Calculated properties

At the GGA-PBEsol level, TiPdZn2 (space group No. 123) shows a unit cell dimension a of 2.995 Å, a unit-cell edge length c of 6.418 Å, a density of 8.223 g/cm^3, an average distance from each atom to its closest neighbor of 2.626 Å, a d_min(Pd–first shell) of 2.593 Å and a largest Pd–ligand distance in the first coordination shell of 2.593 Å.